Simulation summary

formula & space group & system & functional & remark & result & experiment \\
\hline
BiB3O6 & Pca21 & - & DFT-r2SCAN & - & theoretical density 6.34 g/cm^3; decomposition energy (negative if stable) -18 meV atom⁻¹; cohesive energy 6.10 eV per atom & BiB3O6 (C2): density = 4.8969 g/cm³ (single crystal) \\
CuBe intermetallic & P6$_3$/mmc & - & DFT-r2SCAN & - & elastic shear modulus 84 GPa; Young's modulus 211 GPa & - \\
cesium lead fluoride & R3c & - & DFT-HSE06 & - & theoretical energy band gap 4.8 eV & - \\
magnesium iron hydride & Fm$\bar{3}$m & - & DFT-r2SCAN & - & net spin moment 0.0 μ_B/atom & - \\
LiIn3GaP3TeS & C2 & - & r2SCAN+rVV10 & - & elastic shear modulus 25 GPa; Young's modulus 65 GPa & - \\
Ag$_2$GeMgTe$_4$ & Pc & - & phonons at Γ and the response to a field (r2SCAN+rVV10) & - & static relative permittivity supplied to AMSET 10.7; effective polar phonon energy 22 meV & - \\
Ag$_2$GeTe$_3$ & Cmc2$_1$ & - & DFT-HSE06 & - & theoretical energy band gap 0.7 eV & Ag2GeTe3 (phase not stated): band gap = 0.25 eV (thermal gap, transport) \\
vanadium gold nitride V$_2$Au$_3$N & P$\bar{3}$m1 & - & DFT-r2SCAN & - & elastic shear modulus 54 GPa; Young's modulus 145 GPa & - \\
yttrium zirconate & P$\bar{1}$ & - & DFT-r2SCAN & without LO-TO splitting & highest-frequency Γ mode without LO–TO splitting 706 cm⁻¹ & - \\
VCoP & F-43m & - & DFT-r2SCAN & - & ΔH$_f$ -0.6 eV per atom & - \\
beryllium chromium telluride Be$_2$CrTe$_3$ & P4$_2$/mmc & - & DFT-HSE06 & - & theoretical energy band gap 2.1 eV & - \\
lithium hafnium nitride LiHf$_3$N$_4$ & Pm$\bar{3}$m & - & r2SCAN, from the Fermi surface & - & average plasma frequency 5.34 eV & - \\
potassium palladium selenide KPdSe$_2$ & R$\bar{3}$m & - & DFT-r2SCAN & - & theoretical density 4.18 g/cm^3; decomposition energy (negative if stable) 88 meV atom⁻¹; cohesive energy 3.23 eV per atom & - \\
FePd6 & C2/m & - & DFT-r2SCAN & - & bulk elastic modulus 185 GPa & - \\
K$_2$ZnSn intermetallic & Cmcm & (110) slab & DFT-r2SCAN & - & surface formation energy 0.3 J/m² & - \\
ZrNi$_2$Be$_3$ intermetallic & P6/mmm & - & r2SCAN+rVV10 & - & minimum directional plasma frequency 3.71 eV; free-carrier plasma frequency along the direction where it is highest 6.47 eV; plasma frequency for light polarized along a 3.71 eV; ω$_p$,b 3.71 eV; plasma frequency ω$_p$ along c 6.47 eV; square root of the Fermi-surface average of v_F² 4.31 10⁵ m/s & - \\
lanthanum gallium oxide La$_3$GaO$_6$ & Cmc2$_1$ & - & DFT-HSE06 & - & theoretical direct band gap 5.62 eV & - \\
LaSeTeTl & F$\bar{4}$3m & - & r2SCAN+rVV10 & - & net spin moment 0.0 μ_B/atom & - \\
Bi$_2$S$_2$Te & R3m & - & strained cells' levels (r2SCAN, without spin-orbit coupling) & - & conduction-band deformation potential 4.2 eV & - \\
Ta$_9$W intermetallic & P4/mmm & - & DFT-r2SCAN & - & ΔH$_f$ 0.0 eV per atom & - \\
CoCuBe$_4$ intermetallic & F$\bar{4}$3m & - & DFT-PBEsol & - & ΔH$_f$ -0.2 eV per atom & - \\
strontium gallium germanide Sr$_4$Ga$_8$Ge$_{15}$ & I$\bar{4}$2m & (112) slab & r2SCAN+rVV10 & may be polar & surface formation energy 1.1 J/m² & - \\
potassium tantalum oxide K$_2$Ta$_2$O$_5$ & P4$_2$/mmc & - & DFT-r2SCAN & - & theoretical density 6.82 g/cm^3; decomposition energy (negative if stable) 130 meV atom⁻¹; cohesive energy 6.12 eV per atom; Fermi-level density of states 0.24 per eV per atom & - \\
LiMgGa intermetallic & Pnma & - & DFT-r2SCAN & - & theoretical density 3.17 g/cm^3; decomposition energy (negative if stable) 57 meV atom⁻¹; cohesive energy 2.25 eV per atom; Fermi-level density of states 0.23 per eV per atom & - \\
ordered SnTe$_{0.5}$Se$_{0.5}$ & Pmc2$_1$ & - & r2SCAN+rVV10 & - & bulk elastic modulus 28 GPa & - \\
LaBiFe2O6 & R3 & - & r2SCAN+U & - & bulk elastic modulus 144 GPa & - \\
TaMoAs2 & P-6m2 & (11-20) surface & DFT-r2SCAN & - & electron work function 4.5 eV & - \\
strontium gallium oxide Sr$_2$Ga$_2$O$_5$ & Ima2 & - & DFT-r2SCAN & - & elastic shear modulus 58 GPa; Young's modulus 151 GPa & - \\
MgB2C2 & Pnnm & temperature: 300 & Boltzmann equation in r2SCAN & - & avg. lattice thermal conductivity (LTC) at room temperature with the r2SCAN meta-GGA 48.9 W m⁻¹ K⁻¹; smallest principal value of the lattice thermal conductivity tensor at room temperature from the Boltzmann transport equation with r²SCAN 12.31 W m⁻¹ K⁻¹; κ$_L$,max/κ$_L$,min at room temperature (r2SCAN, BTE) 6.64; average phonon linewidth-to-frequency ratio at room temperature from the Boltzmann transport equation with r2SCAN 0.85 %; r2SCAN BTE coherent share of κ$_{lat}$ at room temperature 0.59 % & - \\
Cs4BiSb3 & P-1 & (101) surface & DFT-r2SCAN & - & surface formation energy 0.1 J/m² & - \\
B2OS2 & R3m & - & rev-vdW-DF2 & - & cell volume per atom 13 A^3/atom & - \\
lithium silver telluride Li$_2$Ag$_4$Te$_3$ & P2$_1$/c & - & r2SCAN+D4 & - & theoretical energy band gap 0.5 eV & - \\